Simulation summary

formula & symmetry & case & method & remark & result \\
\hline
CsCl-structured polycrystalline RhAl metallization line with a 1 nm insulating liner & - & trench twice as deep as wide, 295 K, diffuse walls, grain length a third of the conductor's width & r2SCAN + a Boltzmann-Landauer line model & not checked against measurements; some of the line model's inputs missed their lab checks; the grain boundaries' resistance may not be converged & interconnect line resistance per unit length, trench width 12 nm 6190 Ω/μm \\
amorphous-phase MgSiO$_3$ & - & reaction Si-O + H2O → Si-OH + H-O of one molecule with one Si-O bond, one site selected for a low-lying product, d(Si–O) = 1.71 Å, attacked Si with 4 O neighbors, leaving O with 2 Si and 1 Mg, ∠ at O = 112° and 112° from this bond & PBE0-D3(BJ) on r2SCAN+rVV10 geometries & not checked against measurements; a learned potential made the glass; other bonds change too; the search is unsure in glasses with a metal; counted from a lower form of the glass & initial-state energy (molecule next to the bond) referenced to the free gas and the bare glass -0.48 eV \\
RhTe (rhodium monotelluride) & P6$_3$/mmc, hexagonal & r2SCAN lattice parameters and atomic positions & hybrid DFT (HSE06) & - & mean Fermi velocity v$_F$ 7.96 ×10⁵ m/s \\
InP (indium phosphide) & - & potassium interstitial, chemical potentials referenced to the elemental phases & hybrid DFT (HSE06) & a lower state may be missing; not checked against measurements & formation energy (E$_F$ = E$_g$/2) 1.79 eV; defect charge state q (E$_F$ at midgap) 1 e; formation energy (charge +1, Fermi level at VBM) 1.08 eV \\
a-HfO$_2$ functionalized with OH at 6.7 groups/nm² & - & Cl atom (bonded to Ta; accepting an H bond from O; one of 3 alike) of intact adsorbed TaCl5, at a coverage of 0.84/nm² & r2SCAN on r2SCAN+rVV10 geometries & one small patch, and a learned potential made the glass; a bond of the surface opens & ground-state q$_{Bader}$(Cl) -0.62 e; Cl Bader charge (core-hole state, incl. hole charge) 0.06 e; core-hole-induced increase in the adsorbate's Bader electron count (overestimates CT) 0.13; difference between the highest and lowest initial-state Cl 2p3/2 shifts of like atoms 0.24 eV \\
Hf(NEtMe)4 adsorbed on β-Si3N4(0001) with 6.0 OH and 6.0 NH per nm² & - & undissociated, 0.67 molecules/nm² & r2SCAN+rVV10 & the surface is metastable, as it has a lower form; at best metastable, as a reacted form is lower in r2SCAN+rVV10 & E$_{def}$(surface) 0.42 eV; deformation energy of the adsorbate 0.20 eV; interaction term of the adsorption energy, with adsorbate and surface in their deformed geometries -1.66 eV; ΔE$_c$,nl on adsorption (nonlocal dispersion term) -0.68 eV \\
TaCl5 adsorbed on θ-TaN(0001), with a full layer of NH in the places of the next N & - & coverage 1.12 per nm², intact & r2SCAN+rVV10 & an idealized termination & E$_{def}$(surface) 0.02 eV; deformation energy of the adsorbate 0.12 eV; interaction term of the adsorption energy, with adsorbate and surface in their deformed geometries -0.97 eV; ΔE$_c$,nl on adsorption (nonlocal dispersion term) -0.50 eV; change in vibrational zero-point energy (ZPE) due to adsorption 0.00 eV; top harmonic vibrational wavenumber of the adsorbate 424 cm^-1 \\
polar Pca2₁ phase of ZrO$_2$ with 3.12 cat.% Sr and compensating vacancies on 1.56% of O sites & - & (001) layer under equibiaxial strain of -1%, one Zr$_{31}$SrO$_{63}$ special quasi-random cell, domain-wall-free switching through Pbcm with oxygen displaced across the cation layers & DFT (LDA) & not checked against measurements & ferroelectric switching energy barrier 134.1 meV per formula unit; energy of the switched state relative to the initial state, with the dopant sites unchanged -0.1 meV per formula unit; ½ΔP on switching, c-axis component 64.3 μC/cm2 \\
Ru(0001) (clean surface) & - & reaction Hf(NMe2)4 → C8H23HfN4* + H* (by C-H scission; Hf(NMe2)4 = tetrakis(dimethylamido)hafnium) at a full inhibitor layer of benzaldehyde (bound by benzaldehyde → C7H5O* + ½ H2; 2.5 per nm²), 10 Pa gas pressure, 1.57 nm² cell & transition-state theory on optB88-vdW//r2SCAN+rVV10 & not checked against measurements; the inhibitors move aside, over an unknown barrier; with estimated vibrations & Arrhenius activation energy referenced to the adsorbed state at 250 °C 0.24 eV; log10(k/s⁻¹) from the adsorbed state at 250 °C 6.3; log10 of the backward rate constant (s⁻¹) at 250 °C 6.4; log10 of the reaction probability per impingement at T = 250 °C -3.3 \\
sinoite (disilicon dinitride oxide) & - & titanium substituting for silicon, charge 0, atom: O with 1 Si at 1.62 Å and 1 Ti at 1.80 Å, 1.8 Å from the defect & PBEsol ΔSCF on r2SCAN geometries & such values missed their lab check & O 1s binding energy shift with respect to the pristine bulk -0.84 eV \\
gas-phase dissociative ionization e⁻ + Hf(OMe)4(OH2) → Hf(OMe)4⁺ + H2O + 2 e⁻ & - & - & PBE0-D3(BJ)//ωB97X-D3(BJ) & not checked against measurements & thermochemical reaction threshold ΔE(0 K) 9.31 eV \\
gaseous Mo(C2H4)(CO)⁺ & - & sextet, cation of: carbonyl(ethylene)molybdenum & ωB97X-D3(BJ) & a ground state's spin is unsure & zero-point energy 1.642 eV \\
Nb & Im-3m & Be on Nb's site & PBEsol + defect scattering theory & - & dilute-limit defect resistivity per at.% 4.36 μΩ cm per at.% \\
decomposition of adsorbed CH$_3$C(C)(CH$_3$)NH$_2$ to adsorbed CH$_3$C(C)CH$_3$ and adsorbed NH$_2$ on the Rh(111) surface & - & - & harmonic transition-state theory on optB88-vdW//rev-vdW-DF2 & the same calculation in rev-vdW-DF2 missed its lab check on barriers & log10(k$_f$/s⁻¹) at 200 °C 5.5; log10(k$_f$/s⁻¹) at 300 °C 7.2; log10(k$_f$/s⁻¹) at 400 °C 8.3; log10 of the reverse reaction rate per site in s⁻¹ at unit coverages and 300 °C 3.7 \\
porous organosilicate glass (SiCOH) with two methyl groups to three Si (modelled as Si27C18O45H54) & - & one CO2 molecule, at one cell's bottleneck, centred 2.68 Å from the nearest atom of the undisturbed glass, closest contact C to H 2.72 Å & rev-vdW-DF2 on r2SCAN+rVV10 geometries & not checked against measurements; the glass is a bond-switching model; a lower path may be missing & energy barrier for permeation from the gas phase to the highest saddle point on the most favourable path through the glass -0.19 eV; overall diffusion barrier along the optimal minimum-energy path (MEP) through the glass, referenced to the lowest-energy site 0.23 eV \\
reaction Zr(N(CH3)2)4* + H* → Zr(N(CH3)2)3* + HN(CH3)2* on Si-terminated ZrSi2(021) (axes c < a < b) & - & - & harmonic transition-state theory on r2SCAN+rVV10//rev-vdW-DF2 & the same calculation in rev-vdW-DF2 missed its lab check on barriers; the saddle is only one stage's, and another may be higher; a much lower path may exist; DFT didn't follow the whole path & log10 of the forward rate constant in s⁻¹ at 200 °C, per site at unit coverages -1.9; log10 of the forward rate constant in s⁻¹ at 300 °C, per site at unit coverages 0.9; log10 of the forward rate constant in s⁻¹ at 400 °C, per site at unit coverages 2.9; log10 of the reverse reaction rate per site in s⁻¹ at unit coverages and 300 °C 0.5 \\
Ag/Ag(100), single adatom & - & - & r2SCAN+rVV10 & this method missed its lab check on metal adatoms & E$_{ads}$ (vs. isolated atom, negative = bound) -2.579 eV \\
Nd replacing a host Li atom at the 180° domain wall lying in the (11-20) plane of ferroelectric LiNbO$_3$ (R3c) & - & Y wall, q = +2, defect at rhombohedral fractional coordinates (0.25, 0.25, 0.25) of the non-polar parent, wall area per defect 82 Å² & HSE06 on r2SCAN+rVV10 geometries & not checked against measurements & ΔE‡ for motion of the undefected domain wall, same area of wall 0.219 eV \\
NiP & Pbca & r2SCAN structure, axes a < c < b & hybrid DFT (HSE06) & - & (ρ₀λ)_a, constant mean free path 33.2 ×10⁻¹⁶ Ω m²; product of bulk resistivity and electron mean free path for current along b, with constant mean free path 26.9 ×10⁻¹⁶ Ω m²; (ρ₀λ)_c, constant mean free path 39.3 ×10⁻¹⁶ Ω m²; ρλ (constant λ, from direction-averaged σ) 32.3 ×10⁻¹⁶ Ω m² \\
GaN (space group P63mc) with 2.08% Be occupancy of the Ga sites (9.2×10²⁰ Be atoms per cm³) & - & periodic dopants in charge state q = 0, undoped lattice parameters from r2SCAN, w/o SOC & TASK on r2SCAN geometries & not checked against measurements & E$_{VBM}$ − E$_F$ 0.130 eV; Fermi level position below the conduction band minimum 3.116 eV \\
interstitial C at the coincidence interface of C54 TiSi2(001) with Si-terminated 3C-SiC(111) & - & most stable site, one solute atom per 0.59 nm², matched at 3:7 surface cells, rotated by 10.7°, SiC strained by 1.6% and 1%, with a the shortest axis and c the longest & DFT (r2SCAN) & an idealized interface, with no sites tried inside the SiC & smallest C-Si spacing around the C solute 1.77 Å; smallest C-Ti spacing around the C solute 2.10 Å; Bader charge of solute C -2.69 e; C solute Voronoi volume 10.4 Å^3 \\
reaction Ti(N(CH3)2)4* → Ti(CH3NCH2)(N(CH3)2)3* + H* on Si-terminated C49-TiSi2(021) (axes a < c < b) & - & - & rev-vdW-DF2 & - & C–H distance in the transition state, breaking bond 1.75 Å; ν$_{imag}$ of the transition state (magnitude, slab frozen) 856 cm^-1; transition-state net Bader charge of the adsorbate -1.04 e; zero-point vibrational energy correction to the forward reaction barrier -0.19 eV \\
InGaZnO$_4$ with an amorphous structure & - & O atom (bonded to 2 In, 1 Ga and 1 Zn; to 1 In, 1 Ga and 1 Zn without the defect; 2.84 Å from the defect) at interstitial H (charge -1; as H on metal; nearest metals Ga at 1.6 Å, Zn at 2.9 Å, Ga at 3.2 Å, In at 3.2 Å and Ga at 3.3 Å) & LAK on r2SCAN geometries & such values missed their lab check; a learned potential made the glass; usually not the lowest form at this charge & electric quadrupole coupling constant C_Q of the O-17 nucleus 4.33 MHz \\
bare Mo(110) & - & ordered monolayer of the thiol C2H6S (R-SH → RS* + ½ H2, R = ethyl) & rev-vdW-DF2 & this kind of calculation missed its lab check & optimal packing density among 3.58, 4.09 and 4.77 (lowest energy per molecule) 3.58 molecules/nm² \\
bixbyite indium oxide & Ia-3, cubic & hydrogen interstitial complexed with interstitial oxygen, charge -1, C3 symmetry, local vibrational mode: the 2nd highest of 5, a bend or wag of H across its bond to O, 2-fold degenerate & HSE06 at r2SCAN's lattice & - & harmonic vibrational wavenumber 875 cm^-1 \\
BAs & F-43m & intrinsic stacking fault on (111), under 2% compressive biaxial strain in the plane & LDA on r2SCAN geometries & - & electron potential energy discontinuity at the fault, positive if higher on the cation-face side -0.044 eV \\
SiH$_3$SiH$_2$* → SiH$_3$* + SiH$_2$* on TiSi(210) (Si-term., b < c < a) & - & - & harmonic transition-state theory on optB88-vdW//rev-vdW-DF2 & the same calculation in rev-vdW-DF2 missed its lab check on barriers & log10(k$_f$/s⁻¹) at 200 °C 4.2; log10(k$_f$/s⁻¹) at 300 °C 5.8; log10(k$_f$/s⁻¹) at 400 °C 6.9; log10 of the reverse reaction rate per site in s⁻¹ at unit coverages and 300 °C 8.0 \\
Si (silicon) & - & substitutional aluminum complexed with substitutional nitrogen, charge -1, spin 1/2, about Cs symmetry, nucleus: Si with 4 Si at 2.36 Å, 5.87 Å from the atom with the most spin & hybrid DFT (HSE06) & the isotropic part lacks core polarization & ²⁹Si Fermi contact term -17.9 MHz; axial component b of the ²⁹Si hyperfine tensor (A∥ = a + 2b) -1.84 MHz \\
aqueous-phase reaction of OH⁻ with Ge(GeH$_3$)$_2$(OH)-GeH$_3$ (Ge cluster model) that breaks the Ge-Ge bond & - & 1 M etchant, 3 more waters treated explicitly, associative channel & ωB97M-V/SMD//B3LYP-D4 & this method missed its lab check; the change with temperature is unreliable; ωB97M-V's barriers for Ge and SiGe are far above those from measured etch rates & free energy of activation ΔG$_{act}$ (80 °C, max. rise from reactants or any prior minimum) 95.2 kJ mol⁻¹; log₁₀(k$_{TST}$/s⁻¹) per bond (80 °C, [etchant] = 1 M) -1.2 \\
charge-compensated Co-doped Hf$_{0.5}$Zr$_{0.5}$O$_2$, space group Pbcn (No. 60), 3.12% cation-site doping, 1.56% of O sites vacant & - & fully relaxed, single Zr$_{16}$Hf$_{15}$CoO$_{63}$ SQS & DFT (r2SCAN) & not checked against measurements & shortest pseudocubic lattice parameter 4.946 Å; intermediate edge length of the pseudocubic cell 5.232 Å; longest pseudocubic lattice constant 5.720 Å \\
isolated neutral N–Xe atom pair & - & zero of energy at infinitely separated atoms, lowest electronic state obtained & scalar-relativistic ωB97M-V & not checked against measurements & two-body interaction energy at 0.2 Å separation 7025.3 eV; two-body interaction energy at 0.25 Å separation 4340.4 eV; two-body interaction energy at 0.3 Å separation 2862.4 eV; two-body interaction energy at 0.35 Å separation 1997.3 eV; two-body interaction energy at 0.4 Å separation 1446.0 eV; two-body interaction energy at 0.45 Å separation 1063.5 eV \\
gas-phase dissociative ionization e⁻ + TiCl2(NEtMe) → TiCl2 + NEtMe⁺ (rearranged) + 2 e⁻ & - & - & PBE0-D3(BJ)//ωB97X-D3(BJ) & not checked against measurements & thermochemical reaction threshold ΔE(0 K) 8.63 eV \\